Simulation summary

1. β-Si₃N₄(101̄0) with NH₂ and NH coverages of 4.5 and 4.5 nm⁻², band of the symmetric N-H stretch of hydrogen-bonded NH2 bonded to Si (6 modes per cell), 1.3 nm² supercell: DFT (PBEsol) mean bond length ⟨r⟩ of the stretching bonds 1.032 Å